DFT results

| formula | symmetry | functional | formation energy [eV/atom] |
|---|---|---|---|
| NaAgBeGeO4 | Pc | HSE06 | -1.7 |
| Ni5InTe2 | I4/mmm | r²SCAN | -0.2 |
| TiNi6Si | Fm-3m | r²SCAN | -0.4 |
| BaYAgSeS2 | P21/m | r²SCAN | -1.9 |